transition state of the gas-phase silylation Ni(CH2CHCH2)Cp + SiH4 → Ni(SiH3)Cp + CH3CHCH2, reaction path with spin multiplicity 1 by ωB97X-D3(BJ) -> imag. freq. (abs. value) 800 cm-1, d(Ni–H) of the additional bond between the reactants 1.43 angstrom, Mayer bond order (MBO) of the additional Ni–H bond linking the reactants 0.55, d(C–Si) of the additional bond between the reactants 2.96 angstrom, Mayer bond order (MBO) of the additional C–Si bond linking the reactants 0.14, Hirshfeld charge of the first reactant fragment 0.03 e
the transition state of the gas-phase oxidative addition WCp2 + CH4 → WH(CH3)Cp2, triplet path by ωB97X-D3(BJ) -> imag. freq. (abs. value) 858 cm-1, Hirshfeld charge of the first reactant fragment 0.01 e, total spin population on the atoms of the first reactant 1.87
the transition state of the gas-phase silylation RuCl2(CO)3 + SiH4 → Ru(SiH3)Cl(CO)3 + HCl, singlet path by ωB97X-D3(BJ) -> imag. freq. (abs. value) 851 cm-1, d(Ru–H) of the additional bond between the reactants 1.75 angstrom, Mayer bond order (MBO) of the additional Ru–H bond linking the reactants 0.29, Hirshfeld charge of the first reactant fragment -0.02 e
transition state of the gas-phase addition MoO2(acac)2 + H2 → Mo(acac)2(OH)2, singlet path; acac: acetylacetonate by ωB97X-D3(BJ) -> imag. freq. (abs. value) 1921 cm-1, d(Mo–H) of the additional bond between the reactants 2.41 angstrom, Hirshfeld charge of the first reactant fragment -0.06 e
the transition state of the gas-phase reaction Si(CH3)3(NHSi(CH3)3) + SiH3NHSiH3 → Si(CH3)3(N(SiH3)2) + Si(CH3)3(NH2), singlet path; second reactant: a molecular model of an imide bridge; surface modeled: silicon nitride by ωB97X-D3(BJ) -> imag. freq. (abs. value) 174 cm-1, Hirshfeld charge of the first reactant fragment 0.37 e
oxidative addition (OA) saddle point of the gas-phase reaction Rh(CH2CHCH2)(CO) + CH3CH2I → Rh(CH2CHCH2)(C2H5)I(CO), reaction path with spin multiplicity 1 by ωB97X-D3(BJ) -> imag. freq. (abs. value) 178 cm-1, d(Rh–H) of the additional bond between the reactants 1.92 angstrom, Mayer bond order (MBO) of the additional Rh–H bond linking the reactants 0.17, Hirshfeld charge of the first reactant fragment -0.01 e
transition state for the gas-phase ligand-exchange reaction TiBr4 + Al(C2H5)3 → Ti(C2H5)Br3 + Al(C2H5)2Br, singlet PES, step 2/2 by ωB97X-D3(BJ) -> imag. freq. (abs. value) 49 cm-1, Hirshfeld charge of the first reactant fragment -0.17 e
transition state of the gas-phase oxidative addition Ru(cod)(CO)2 + H2 → RuH2(cod)(CO)2, singlet path, step 2 of 2; cod: 1,5-cyclooctadiene by ωB97X-D3(BJ) -> imag. freq. (abs. value) 459 cm-1, Hirshfeld charge of the first reactant fragment 0.06 e
transition state of the gas-phase reaction Al(CH3CH(CH3)O)(CH3)2 + Si(NH2)4 → Al(CH3CH(CH3)O)(CH3)(NH2) + Si(CH3)(NH2)3, singlet path; second reactant: a molecular model of an amino group; surface modeled: silicon nitride by ωB97X-D3(BJ) (remark: another of the model's groups binds in the highest saddle, which may lie too low) -> imag. freq. (abs. value) 217 cm-1, d(Al–Si) of the additional bond between the reactants 2.59 angstrom, Mayer bond order (MBO) of the additional Al–Si bond linking the reactants 0.15, d(Al–N) of the additional bond between the reactants 2.07 angstrom, Mayer bond order (MBO) of the additional Al–N bond linking the reactants 0.52, Hirshfeld charge of the first reactant fragment -0.32 e
transition state of the gas-phase ligand exchange Ir(Me-amd)(CO)2 + BH3 → IrH(CO)2 + BH2N(C(CH3)(NCH3))(CH3), singlet path, step 2 of 2; Me-amd: N,N'-dimethylacetamidinate by ωB97X-D3(BJ) -> imag. freq. (abs. value) 240 cm-1, d(Ir–B) of the additional bond between the reactants 2.30 angstrom, Mayer bond order (MBO) of the additional Ir–B bond linking the reactants 0.57, Hirshfeld charge of the first reactant fragment 0.20 e
Ir(CH2CHCH2)(CO)3 + HCOOH → Ir(HCOO)(CO)3 + CH3CHCH2 protolysis transition state in the gas phase, reaction path with spin multiplicity 1 by ωB97X-D3(BJ) -> imag. freq. (abs. value) 1114 cm-1, Hirshfeld charge of the first reactant fragment 0.25 e
MoO2F2 + HI → MoO2FI + HF protolysis transition state in the gas phase, reaction path with spin multiplicity 1 by ωB97X-D3(BJ) -> imag. freq. (abs. value) 800 cm-1, Hirshfeld charge of the first reactant fragment -0.14 e
the transition state of the gas-phase abstraction In(CH3)3 + Cl → In(CH2)(CH3)2 + HCl, doublet path by ωB97X-D3(BJ) -> imag. freq. (abs. value) 43 cm-1, d(In–Cl) of the additional bond between the reactants 2.99 angstrom, Mayer bond order (MBO) of the additional In–Cl bond linking the reactants 0.22, Hirshfeld charge of the first reactant fragment 0.10 e, total spin population on the atoms of the first reactant 0.89
transition state of the gas-phase abstraction reaction between TiF4 and SiCl3 to give TiF3 and SiCl3F, reaction path with spin multiplicity 2 by ωB97X-D3(BJ) -> imag. freq. (abs. value) 198 cm-1, d(Ti–Si) of the additional bond between the reactants 2.72 angstrom, Mayer bond order (MBO) of the additional Ti–Si bond linking the reactants 0.44, Hirshfeld charge of the first reactant fragment -0.13 e, total spin population on the atoms of the first reactant 0.47
the transition state of the gas-phase silylation HfF4 + SiH4 → Hf(SiH3)F3 + HF, singlet path by ωB97X-D3(BJ) -> imag. freq. (abs. value) 410 cm-1, Hirshfeld charge of the first reactant fragment -0.05 e
oxidative addition (OA) saddle point of the gas-phase reaction RhCl(CO)2 + H2 → RhH2Cl(CO)2, singlet PES, step 2/2 by ωB97X-D3(BJ) -> imag. freq. (abs. value) 301 cm-1, Hirshfeld charge of the first reactant fragment 0.05 e